Calculated properties

With HSE06, we obtain for a Si atom (bonded to 3 O at 1.62 to 1.65 Å; 0.0 Å from the defect's centre; 3.6 Å into the amorphous SiO2 from the interface) at a Si dangling bond (backed by three O) (charge 0; spin moment 1 μB; 3.6 Å into the amorphous SiO2 from the interface) in a stack of SiO2 on Si(001) (model 3) (remark: one small model of the interface) an intrinsic-atomic-orbital (IAO) charge of Si (ground state) of 1.40 e.